{"compound": "Hf3TiNi4Si4", "space_group": "P-43m", "method": "PBEsol", "density [g/cm³]": 8.461, "mean distance to the nearest neighbour [Å]": 2.438, "lattice constant a [Å]": 5.673, "mean distance from Ti to its 4 nearest neighbours [Å]": 2.401, "mean distance from Hf to its 4 nearest neighbours [Å]": 2.476}